Simulation summary

We ran r2SCAN on Zn$_{3}$Te$_{2}$Cl$_{2}$ (I2$_{1}$3) and found that its calculated E$_{g}$ is 2.1 eV.

We ran evGW@r2SCAN on CsPbTlCl$_{6}$ (P312) and found that its calculated E$_{g}$ is 5.3 eV.